* tetragonal Fe3Ni12Zn in P4/mmm: r2SCAN strain at the best simple match to Si(111) 9.4 %